Relaxed structures from a DFT study of the reaction O-H* + SiH3(NiPr2) → O-SiH3* + HNiPr2 (first ligand exchange) on hydroxylated α-Al2O3(0001), with 5.1 terminal OH and 5.1 bridging OH per nm²

They can include metastable forms and reference structures, such as a clean host or a free molecule. Learned potentials proposed many of the starting structures, and made any amorphous part.

A slab (Al56C6H45NO98Si), relaxed in r2SCAN+rVV10 with the first 56 atoms held:
207
Lattice="12.5758 0 0 -6.2879 10.891 0 0 0 30" pbc="T T F"
H 12.078 0.426 6
H 7.579 1.984 6.002
H 3.086 3.545 6.004
H -1.402 5.098 6.001
H 6.686 6.653 6.001
H 2.189 8.203 6
H -2.3 9.76 6
O 7.993 1.371 6.608
O 3.509 2.935 6.607
O -0.982 4.489 6.608
O 7.103 6.043 6.608
O 2.608 7.594 6.608
O -1.886 9.149 6.608
O 6.199 10.703 6.608
H 1.772 1.181 8.071
H 9.855 2.739 8.071
H 5.36 4.297 8.069
H 0.868 5.855 8.068
H -3.622 7.409 8.069
H 4.464 8.963 8.069
H -0.028 10.52 8.068
Al 7.934 1.521 8.303
Al 3.443 3.078 8.303
Al -1.048 4.633 8.303
Al 7.036 6.189 8.303
Al 2.545 7.744 8.303
Al -1.947 9.3 8.302
Al 6.138 10.855 8.303
O 1.209 1.086 8.858
O 9.293 2.642 8.858
O 4.803 4.198 8.859
O 0.311 5.755 8.858
O -4.18 7.31 8.858
O 3.904 8.866 8.857
O -0.588 10.422 8.857
O 10.981 0.625 9.012
O 3.784 1.529 9.037
O 6.489 2.181 9.012
O -0.707 3.085 9.038
O 1.997 3.737 9.011
O 7.378 4.64 9.038
O -2.493 5.293 9.012
O 2.887 6.196 9.038
O 5.591 6.848 9.012
O -1.605 7.752 9.038
O 1.1 8.405 9.012
O 6.479 9.307 9.038
O -3.392 9.96 9.012
O 1.988 10.864 9.038
Al 5.336 1.127 9.858
Al 0.844 2.683 9.858
Al 8.929 4.239 9.858
Al 4.438 5.794 9.858
Al -0.054 7.351 9.858
Al -4.545 8.906 9.858
Al 3.539 10.462 9.858
Al 2.732 0.521 10.203
Al 10.817 2.076 10.204
Al 6.326 3.632 10.204
Al 1.834 5.188 10.203
Al -2.657 6.744 10.202
Al 5.426 8.3 10.202
Al 0.936 9.856 10.202
O 4.306 0.08 11.095
O 6.748 0.549 11.13
O 9.608 0.964 11.144
O -0.187 1.635 11.1
O 2.254 2.104 11.129
O 5.118 2.52 11.141
O 7.899 3.189 11.1
O 10.339 3.658 11.13
O 0.624 4.074 11.142
O 3.406 4.745 11.098
O 5.846 5.216 11.127
O 8.709 5.631 11.138
O -1.084 6.302 11.096
O 1.356 6.77 11.126
O 4.217 7.187 11.139
O 6.998 7.86 11.094
O -3.136 8.329 11.124
O -0.273 8.744 11.137
O 2.508 9.416 11.097
O 4.949 9.886 11.13
O -4.766 10.3 11.14
Al 7.171 6.229 11.949
Al 2.678 7.785 11.95
Al -1.811 9.339 11.95
Al 12.561 0.006 11.958
Al 8.071 1.559 11.961
Al 3.578 3.114 11.955
Al -0.914 4.672 11.957
Al 5.409 1.031 12.462
Al 0.913 2.589 12.465
Al 8.998 4.141 12.464
Al 4.506 5.697 12.461
Al 0.016 7.252 12.46
Al -4.477 8.813 12.457
Al 3.61 10.368 12.463
O 8.362 0.073 13.284
O 11.219 0.491 13.3
O 1.086 0.957 13.321
O 3.871 1.627 13.273
O 6.732 2.043 13.295
O 9.173 2.51 13.332
O -0.626 3.181 13.284
O 2.239 3.6 13.292
O 4.681 4.066 13.322
O 7.455 4.736 13.267
O -2.25 5.154 13.283
O 0.187 5.622 13.321
O 2.967 6.289 13.275
O 5.829 6.712 13.285
O 8.268 7.183 13.305
O -1.524 7.849 13.268
O 1.339 8.264 13.28
O 3.782 8.735 13.316
O 6.561 9.409 13.275
O -3.151 9.824 13.281
O -0.707 10.291 13.317
Al 2.662 0.512 14.214
Al 10.743 2.074 14.233
Al 6.255 3.627 14.221
Al 1.756 5.18 14.223
Al -2.736 6.74 14.205
Al 5.353 8.294 14.216
Al 0.862 9.847 14.221
Al 7.238 6.134 14.543
Al 2.744 7.682 14.543
Al -1.743 9.242 14.546
Al 8.142 1.467 14.569
Al 3.654 3.021 14.554
Al -0.85 4.578 14.56
Al -6.232 10.805 14.558
O 8.789 5.73 15.339
O 6.986 0.413 15.414
O 9.693 1.05 15.408
O 2.502 1.962 15.394
O 5.203 2.613 15.387
O -2.004 3.528 15.418
O 0.702 4.17 15.383
O 6.087 5.081 15.4
O 1.591 6.635 15.405
O 4.293 7.285 15.373
O -2.897 8.19 15.394
O -0.197 8.836 15.372
O 5.195 9.746 15.407
O -4.683 10.392 15.378
O 2.366 9.276 15.532
O -0.303 1.511 15.588
O 7.784 3.063 15.58
O 3.287 4.611 15.581
O -1.213 6.168 15.572
O 6.875 7.724 15.564
O -2.111 10.833 15.551
Al 5.533 1.06 16.118
Al 1.069 2.628 16.115
Al 9.131 4.212 16.131
Al 4.646 5.744 16.115
Al 0.144 7.294 16.117
Al -4.338 8.845 16.113
Al 3.734 10.372 16.098
H 1.844 9.163 16.345
H -2.657 10.725 16.348
H 11.697 1.433 16.37
H 7.22 2.967 16.365
H 2.735 4.492 16.373
H -1.777 6.066 16.359
H 6.326 7.608 16.358
O 5.419 1.154 17.817
O 1.16 2.811 17.81
O 9.042 4.528 17.784
O 4.636 5.942 17.809
O 0.093 7.48 17.809
O -4.365 9 17.809
O 3.6 10.314 17.803
H 11.02 1.867 18.272
H 4.028 9.632 18.322
H 5.809 0.502 18.399
H 1.671 2.209 18.351
H 5.087 5.348 18.408
H 0.428 6.832 18.427
H -3.936 8.376 18.394
H 9.399 4.072 18.573
H 8.603 1.578 18.676
H -0.554 4.341 18.826
Si 9.946 1.694 19.285
H -1.612 5.612 19.481
C -0.883 4.842 19.739
H 8.222 5.376 19.998
H 10.255 0.543 20.17
N 9.868 3.212 20.154
H -0.009 5.322 20.191
H -0.063 2.245 20.278
H 7.829 2.971 20.351
C -1.482 3.83 20.714
C 8.627 3.458 20.924
C 8.28 4.944 20.997
C -0.438 2.801 21.141
H 7.315 5.074 21.492
H 0.417 3.299 21.602
H -1.784 4.374 21.613
H 9.018 5.502 21.577
H -0.852 2.09 21.859
H 8.852 1.75 22.252
C 8.657 2.822 22.314
H 7.702 2.966 22.823
H 9.433 3.273 22.938

A slab (Al56C6H45NO98Si), relaxed in r2SCAN+rVV10 with the first 56 atoms held:
207
Lattice="12.5758 0 0 -6.2879 10.891 0 0 0 30" pbc="T T F"
H 12.078 0.426 6
H 7.579 1.984 6.002
H 3.086 3.545 6.004
H -1.402 5.098 6.001
H 6.686 6.653 6.001
H 2.189 8.203 6
H -2.3 9.76 6
O 7.993 1.371 6.608
O 3.509 2.935 6.607
O -0.982 4.489 6.608
O 7.103 6.043 6.608
O 2.608 7.594 6.608
O -1.886 9.149 6.608
O 6.199 10.703 6.608
H 1.772 1.181 8.071
H 9.855 2.739 8.071
H 5.36 4.297 8.069
H 0.868 5.855 8.068
H -3.622 7.409 8.069
H 4.464 8.963 8.069
H -0.028 10.52 8.068
Al 7.934 1.521 8.303
Al 3.443 3.078 8.303
Al -1.048 4.633 8.303
Al 7.036 6.189 8.303
Al 2.545 7.744 8.303
Al -1.947 9.3 8.302
Al 6.138 10.855 8.303
O 1.209 1.086 8.858
O 9.293 2.642 8.858
O 4.803 4.198 8.859
O 0.311 5.755 8.858
O -4.18 7.31 8.858
O 3.904 8.866 8.857
O -0.588 10.422 8.857
O 10.981 0.625 9.012
O 3.784 1.529 9.037
O 6.489 2.181 9.012
O -0.707 3.085 9.038
O 1.997 3.737 9.011
O 7.378 4.64 9.038
O -2.493 5.293 9.012
O 2.887 6.196 9.038
O 5.591 6.848 9.012
O -1.605 7.752 9.038
O 1.1 8.405 9.012
O 6.479 9.307 9.038
O -3.392 9.96 9.012
O 1.988 10.864 9.038
Al 5.336 1.127 9.858
Al 0.844 2.683 9.858
Al 8.929 4.239 9.858
Al 4.438 5.794 9.858
Al -0.054 7.351 9.858
Al -4.545 8.906 9.858
Al 3.539 10.462 9.858
Al 2.733 0.521 10.203
Al 10.817 2.076 10.204
Al 6.326 3.631 10.203
Al 1.833 5.188 10.202
Al -2.657 6.744 10.201
Al 5.426 8.3 10.201
Al 0.936 9.856 10.203
O 4.306 0.08 11.096
O 6.748 0.549 11.132
O 9.608 0.964 11.144
O -0.187 1.635 11.1
O 2.254 2.104 11.129
O 5.118 2.52 11.141
O 7.899 3.188 11.1
O 10.339 3.658 11.13
O 0.624 4.074 11.143
O 3.406 4.745 11.098
O 5.846 5.216 11.125
O 8.71 5.631 11.137
O -1.084 6.302 11.097
O 1.356 6.77 11.127
O 4.216 7.188 11.139
O 6.997 7.86 11.093
O -3.135 8.329 11.125
O -0.273 8.744 11.138
O 2.508 9.416 11.098
O 4.949 9.885 11.13
O -4.766 10.3 11.14
Al 7.171 6.229 11.946
Al 12.56 0.005 11.957
Al 8.072 1.559 11.962
Al 3.578 3.114 11.954
Al -0.914 4.672 11.957
Al 2.678 7.785 11.951
Al -1.811 9.34 11.951
Al 5.409 1.031 12.462
Al 0.912 2.588 12.464
Al 8.999 4.141 12.464
Al 4.505 5.697 12.46
Al 0.016 7.252 12.461
Al -4.477 8.814 12.457
Al 3.61 10.367 12.463
O 8.363 0.073 13.285
O 11.22 0.49 13.299
O 1.086 0.957 13.322
O 3.871 1.627 13.274
O 6.733 2.044 13.296
O 9.172 2.511 13.332
O -0.625 3.181 13.285
O 2.238 3.599 13.291
O 4.68 4.067 13.319
O 7.453 4.735 13.264
O -2.249 5.154 13.282
O 0.187 5.622 13.323
O 2.967 6.289 13.276
O 5.828 6.712 13.283
O 8.268 7.184 13.301
O -1.523 7.85 13.271
O 1.339 8.264 13.282
O 3.782 8.734 13.318
O 6.562 9.409 13.276
O -3.151 9.824 13.284
O -0.707 10.292 13.319
Al 2.662 0.513 14.215
Al 10.743 2.074 14.232
Al 6.253 3.628 14.217
Al 1.756 5.179 14.223
Al -2.737 6.741 14.205
Al 5.354 8.292 14.218
Al 0.863 9.847 14.222
Al 7.235 6.134 14.536
Al 2.744 7.68 14.545
Al -1.742 9.243 14.549
Al 8.144 1.468 14.571
Al 3.652 3.022 14.552
Al -0.85 4.577 14.562
Al -6.231 10.803 14.558
O 8.786 5.731 15.326
O 6.988 0.412 15.414
O 9.695 1.049 15.406
O 2.503 1.963 15.397
O 5.202 2.616 15.382
O -2.006 3.526 15.417
O 0.703 4.167 15.386
O 6.088 5.081 15.398
O 1.59 6.634 15.405
O 4.294 7.283 15.378
O -2.897 8.193 15.397
O -0.196 8.835 15.375
O 5.196 9.745 15.407
O -4.681 10.393 15.382
O 2.367 9.274 15.535
O -0.305 1.508 15.583
O 7.79 3.063 15.594
O 3.284 4.611 15.573
O -1.215 6.164 15.579
O 6.87 7.724 15.55
O -2.106 10.838 15.559
Al 5.54 1.068 16.117
Al 1.066 2.623 16.115
Al 9.135 4.223 16.132
Al 4.645 5.738 16.116
Al 0.143 7.291 16.12
Al -4.344 8.839 16.111
Al 3.735 10.371 16.1
H 1.843 9.162 16.346
H -2.665 10.734 16.346
H 11.698 1.425 16.365
H 7.216 2.961 16.371
H 2.735 4.497 16.367
H -1.772 6.052 16.371
H 6.33 7.61 16.351
O 5.47 1.201 17.816
O 1.121 2.778 17.813
O 9.107 4.623 17.77
O 4.616 5.898 17.812
O 0.104 7.472 17.813
O -4.419 8.952 17.809
O 3.608 10.329 17.805
H 4.037 9.655 18.333
H 5.899 0.572 18.394
H 1.61 2.163 18.36
H 5.052 5.287 18.406
H 0.444 6.822 18.426
H -4.001 8.312 18.385
H 8.573 1.664 18.477
H 11.005 1.87 18.452
H 9.377 4.153 18.585
H -0.59 4.212 18.853
Si 9.796 1.741 19.303
H 7.226 3.81 19.256
H -1.591 5.567 19.424
C -0.92 4.766 19.735
H 7.012 2.291 20.134
H 9.903 0.571 20.21
N 9.717 3.262 20.173
C 7.217 3.357 20.248
H -0.032 5.211 20.195
H -0.216 2.19 20.429
C -1.603 3.836 20.734
H 6.395 3.785 20.825
C 8.527 3.615 20.983
H 8.595 4.699 21.151
C -0.626 2.781 21.251
H -1.911 4.444 21.591
H 0.215 3.264 21.753
H -1.105 2.103 21.959
H 8.438 1.837 22.215
C 8.517 2.919 22.344
H 9.425 3.127 22.912
H 7.665 3.252 22.94

A slab (Al56C6H45NO98Si), relaxed in r2SCAN+rVV10 with the first 56 atoms held:
207
Lattice="12.5758 0 0 -6.2879 10.891 0 0 0 30" pbc="T T F"
H 12.078 0.426 6
H 7.579 1.984 6.002
H 3.086 3.545 6.004
H -1.402 5.098 6.001
H 6.686 6.653 6.001
H 2.189 8.203 6
H -2.3 9.76 6
O 7.993 1.371 6.608
O 3.509 2.935 6.607
O -0.982 4.489 6.608
O 7.103 6.043 6.608
O 2.608 7.594 6.608
O -1.886 9.149 6.608
O 6.199 10.703 6.608
H 1.772 1.181 8.071
H 9.855 2.739 8.071
H 5.36 4.297 8.069
H 0.868 5.855 8.068
H -3.622 7.409 8.069
H 4.464 8.963 8.069
H -0.028 10.52 8.068
Al 7.934 1.521 8.303
Al 3.443 3.078 8.303
Al -1.048 4.633 8.303
Al 7.036 6.189 8.303
Al 2.545 7.744 8.303
Al -1.947 9.3 8.302
Al 6.138 10.855 8.303
O 1.209 1.086 8.858
O 9.293 2.642 8.858
O 4.803 4.198 8.859
O 0.311 5.755 8.858
O -4.18 7.31 8.858
O 3.904 8.866 8.857
O -0.588 10.422 8.857
O 10.981 0.625 9.012
O 3.784 1.529 9.037
O 6.489 2.181 9.012
O -0.707 3.085 9.038
O 1.997 3.737 9.011
O 7.378 4.64 9.038
O -2.493 5.293 9.012
O 2.887 6.196 9.038
O 5.591 6.848 9.012
O -1.605 7.752 9.038
O 1.1 8.405 9.012
O 6.479 9.307 9.038
O -3.392 9.96 9.012
O 1.988 10.864 9.038
Al 5.336 1.127 9.858
Al 0.844 2.683 9.858
Al 8.929 4.239 9.858
Al 4.438 5.794 9.858
Al -0.054 7.351 9.858
Al -4.545 8.906 9.858
Al 3.539 10.462 9.858
Al 2.733 0.52 10.204
Al 10.817 2.076 10.203
Al 6.325 3.632 10.201
Al 1.833 5.189 10.202
Al -2.657 6.745 10.203
Al 5.427 8.3 10.202
Al 0.936 9.856 10.204
O 4.305 0.078 11.1
O 6.745 0.547 11.128
O 9.608 0.963 11.141
O -0.186 1.634 11.099
O 2.253 2.104 11.126
O 5.116 2.519 11.138
O 7.899 3.191 11.096
O 10.34 3.66 11.128
O 0.623 4.076 11.139
O 3.404 4.748 11.094
O 5.847 5.215 11.123
O 8.709 5.632 11.138
O -1.086 6.305 11.1
O 1.355 6.773 11.13
O 4.217 7.188 11.139
O 7.001 7.859 11.096
O -3.132 8.329 11.133
O -0.273 8.743 11.145
O 2.508 9.414 11.099
O 4.95 9.882 11.129
O -4.763 10.299 11.142
Al 3.578 3.117 11.948
Al 7.17 6.227 11.949
Al 12.561 0.002 11.955
Al 8.069 1.56 11.954
Al -0.914 4.673 11.953
Al 2.679 7.784 11.957
Al -1.81 9.34 11.964
Al 5.405 1.031 12.463
Al 0.913 2.585 12.461
Al 9 4.141 12.461
Al 4.504 5.7 12.456
Al 0.015 7.256 12.465
Al -4.471 8.809 12.462
Al 3.609 10.367 12.463
O 8.358 0.069 13.277
O 11.223 0.487 13.288
O 1.089 0.954 13.324
O 3.861 1.625 13.266
O 6.733 2.044 13.282
O 9.171 2.512 13.319
O -0.624 3.179 13.276
O 2.235 3.6 13.285
O 4.675 4.072 13.304
O 7.46 4.736 13.271
O -2.254 5.155 13.286
O 0.188 5.624 13.319
O 2.967 6.297 13.275
O 5.83 6.709 13.277
O 8.277 7.178 13.319
O -1.521 7.853 13.29
O 1.339 8.271 13.297
O 3.781 8.735 13.32
O 6.569 9.407 13.275
O -3.151 9.823 13.301
O -0.712 10.291 13.327
Al 2.661 0.518 14.22
Al 10.741 2.068 14.22
Al 6.246 3.627 14.209
Al 1.76 5.182 14.219
Al -2.731 6.737 14.228
Al 5.356 8.289 14.212
Al 0.86 9.855 14.224
Al 3.643 3.022 14.54
Al -0.847 4.573 14.549
Al 7.238 6.126 14.543
Al 8.136 1.467 14.555
Al 2.75 7.692 14.558
Al -1.74 9.249 14.573
Al -6.227 10.799 14.555
O 5.194 2.62 15.335
O 6.982 0.412 15.404
O 9.686 1.058 15.372
O 2.495 1.969 15.404
O -2 3.523 15.402
O 0.702 4.172 15.38
O 6.085 5.079 15.399
O 8.783 5.726 15.381
O 1.599 6.635 15.406
O 4.299 7.278 15.379
O -2.897 8.197 15.425
O -0.186 8.835 15.402
O 5.195 9.74 15.394
O -4.675 10.395 15.4
O 6.859 7.721 15.524
O -0.31 1.495 15.574
O 7.772 3.053 15.58
O 3.277 4.613 15.553
O -1.221 6.167 15.552
O 2.398 9.288 15.589
O -2.088 10.852 15.589
Al 5.554 1.107 16.128
Al 1.048 2.625 16.117
Al 9.131 4.179 16.118
Al 4.638 5.729 16.112
Al 0.147 7.274 16.114
Al -4.365 8.829 16.111
Al 3.765 10.413 16.116
H 6.312 7.632 16.323
H 11.723 1.374 16.372
H 7.226 2.929 16.377
H 2.734 4.501 16.351
H -1.751 6.049 16.359
H 1.815 9.197 16.361
H -2.673 10.761 16.358
O 5.611 1.498 17.77
O 1.004 2.777 17.814
O 9.118 4.349 17.814
O 4.561 5.843 17.811
O 0.067 7.305 17.819
O -4.588 8.845 17.807
O 3.849 10.635 17.803
H -1.846 9.406 18.228
H 1.431 2.153 18.4
H 9.551 3.731 18.402
H 4.969 5.2 18.391
H 0.555 6.679 18.354
H -4.339 8.108 18.365
H 4.318 10.031 18.378
H 5.655 0.951 18.574
H 0.736 9.643 18.657
H 2.994 0.373 18.857
H 7.74 0.247 19.294
Si -2.429 10.166 19.362
C 1.126 10.131 19.555
H 2.001 9.566 19.882
H 6.215 2.56 20.036
N 5.166 0.053 20.204
H -0.689 8.153 20.218
H -3.246 9.249 20.199
H 3.969 1.695 20.552
C 0.056 10.149 20.64
C 4.831 1.226 21.041
C 5.954 2.26 21.052
C -0.315 8.731 21.068
H 0.567 8.211 21.448
H 6.852 1.874 21.54
H 0.47 10.658 21.514
H 5.638 3.145 21.607
H -1.075 8.737 21.852
H 3.578 0.134 22.444
C 4.411 0.839 22.459
H 5.238 0.375 23.002
H 4.102 1.722 23.022

A slab (Al56C6H45NO98Si), relaxed in r2SCAN+rVV10 with the first 56 atoms held:
207
Lattice="12.5758 0 0 -6.2879 10.891 0 0 0 30" pbc="T T F"
H 12.078 0.426 6.001
H 7.579 1.984 6.002
H 3.086 3.545 6.004
H -1.402 5.098 6.001
H 6.686 6.653 6.001
H 2.189 8.203 6
H -2.3 9.76 6
O 7.993 1.37 6.608
O 3.509 2.935 6.608
O -0.982 4.489 6.608
O 7.103 6.042 6.608
O 2.608 7.594 6.608
O -1.886 9.149 6.608
O 6.199 10.703 6.608
H 1.772 1.181 8.071
H 9.855 2.739 8.071
H 5.36 4.297 8.069
H 0.868 5.855 8.068
H -3.622 7.409 8.068
H 4.464 8.963 8.068
H -0.028 10.52 8.068
Al 7.934 1.521 8.303
Al 3.443 3.078 8.302
Al -1.048 4.634 8.303
Al 7.036 6.189 8.303
Al 2.545 7.744 8.302
Al -1.947 9.3 8.302
Al 6.138 10.856 8.303
O 1.209 1.086 8.858
O 9.294 2.642 8.858
O 4.803 4.198 8.859
O 0.311 5.755 8.858
O -4.18 7.31 8.858
O 3.904 8.866 8.857
O -0.588 10.422 8.856
O 10.981 0.625 9.012
O 3.784 1.529 9.038
O 6.489 2.181 9.012
O -0.707 3.085 9.038
O 1.997 3.737 9.012
O 7.378 4.64 9.038
O -2.493 5.293 9.012
O 2.887 6.196 9.038
O 5.591 6.848 9.012
O -1.605 7.752 9.038
O 1.1 8.405 9.012
O 6.479 9.307 9.038
O -3.392 9.96 9.012
O 1.988 10.864 9.038
Al 5.336 1.127 9.858
Al 0.844 2.683 9.858
Al 8.929 4.239 9.858
Al 4.438 5.794 9.858
Al -0.054 7.351 9.858
Al -4.545 8.906 9.858
Al 3.54 10.462 9.858
Al 2.732 0.52 10.203
Al 10.816 2.077 10.204
Al 6.326 3.632 10.202
Al 1.834 5.188 10.203
Al -2.658 6.744 10.201
Al 5.427 8.3 10.203
Al 0.936 9.855 10.202
O 4.306 0.078 11.096
O 6.747 0.547 11.127
O 9.608 0.964 11.143
O -0.188 1.636 11.101
O 2.253 2.104 11.128
O 5.117 2.52 11.137
O 7.899 3.19 11.098
O 10.339 3.659 11.129
O 0.623 4.075 11.142
O 3.406 4.746 11.098
O 5.847 5.216 11.127
O 8.709 5.632 11.138
O -1.085 6.303 11.097
O 1.357 6.771 11.128
O 4.217 7.188 11.14
O 6.998 7.86 11.097
O -3.136 8.328 11.126
O -0.273 8.743 11.139
O 2.509 9.415 11.098
O 4.95 9.886 11.132
O -4.766 10.3 11.141
Al 12.561 0.006 11.96
Al 8.069 1.56 11.956
Al 3.579 3.114 11.951
Al -0.915 4.673 11.955
Al 7.171 6.228 11.953
Al 2.68 7.785 11.953
Al -1.812 9.338 11.952
Al 5.408 1.029 12.459
Al 0.912 2.589 12.464
Al 8.998 4.141 12.462
Al 4.507 5.698 12.462
Al 0.017 7.253 12.461
Al -4.479 8.811 12.46
Al 3.611 10.368 12.465
O 8.361 0.071 13.282
O 11.22 0.493 13.302
O 1.084 0.957 13.322
O 3.87 1.626 13.265
O 6.73 2.04 13.284
O 9.172 2.511 13.323
O -0.627 3.182 13.284
O 2.237 3.601 13.289
O 4.682 4.067 13.317
O 7.458 4.739 13.27
O -2.253 5.155 13.283
O 0.187 5.624 13.321
O 2.969 6.292 13.278
O 5.83 6.713 13.287
O 8.271 7.182 13.314
O -1.523 7.85 13.273
O 1.339 8.266 13.286
O 3.783 8.736 13.32
O 6.561 9.41 13.28
O -3.152 9.822 13.283
O -0.707 10.29 13.32
Al 2.662 0.51 14.209
Al 10.738 2.078 14.229
Al 6.256 3.624 14.22
Al 1.757 5.182 14.225
Al -2.734 6.739 14.211
Al 5.354 8.295 14.222
Al 0.864 9.848 14.223
Al 3.654 3.021 14.543
Al 7.239 6.133 14.55
Al 2.748 7.687 14.55
Al 8.139 1.464 14.557
Al -0.853 4.58 14.556
Al -1.741 9.242 14.551
Al -6.233 10.807 14.564
O 6.987 0.413 15.414
O 9.691 1.062 15.398
O 2.505 1.958 15.382
O 5.197 2.612 15.376
O -2.008 3.535 15.419
O 0.696 4.174 15.382
O 6.084 5.082 15.402
O 8.793 5.729 15.363
O 1.596 6.637 15.408
O 4.296 7.284 15.379
O -2.896 8.193 15.403
O -0.193 8.836 15.384
O 5.191 9.752 15.414
O -4.681 10.394 15.381
O 7.762 3.061 15.536
O 2.377 9.284 15.548
O -0.296 1.516 15.599
O 3.281 4.606 15.572
O -1.213 6.177 15.557
O 6.872 7.727 15.56
O -2.108 10.835 15.551
Al 5.534 1.067 16.113
Al 1.081 2.634 16.101
Al 9.11 4.187 16.128
Al 4.639 5.737 16.115
Al 0.149 7.289 16.12
Al -4.343 8.845 16.116
Al 3.738 10.396 16.119
H 7.231 2.971 16.346
H -1.781 6.086 16.34
H 1.837 9.178 16.348
H -2.66 10.734 16.343
H 11.697 1.447 16.376
H 2.75 4.475 16.377
H 6.326 7.615 16.356
O 5.414 1.187 17.808
O 1.27 2.845 17.792
O 8.85 4.316 17.786
O 4.584 5.893 17.812
O 0.078 7.404 17.819
O -4.412 8.977 17.813
O 3.622 10.432 17.823
H 11.195 2.29 18.073
H 1.823 2.249 18.3
H 5.858 0.598 18.416
H 5.034 5.291 18.404
H 0.514 6.781 18.4
H -3.998 8.354 18.409
H 4.064 9.786 18.374
H 9.236 3.907 18.586
H -0.564 4.43 18.986
Si -1.019 3.057 19.293
H 9.522 1.333 19.438
H 7.459 2.675 19.36
H -2.222 5.953 20.008
H -0.006 2.308 20.08
N 10.031 3.215 20.129
H 8.635 5.565 20.087
C 9.276 1.951 20.31
C 7.768 2.182 20.283
H 7.249 1.223 20.353
C -3.018 5.593 20.666
H 7.433 2.789 21.127
C 9.897 4.212 21.221
H -3.131 6.311 21.482
H 9.172 0.209 21.587
H 10.763 0.98 21.57
C 9.688 1.171 21.559
H -0.583 4.666 21.585
H 9.053 3.888 21.836
C -1.45 4.279 22.128
H 9.427 1.712 22.472
H -1.191 3.297 22.525
H -1.633 4.952 22.968
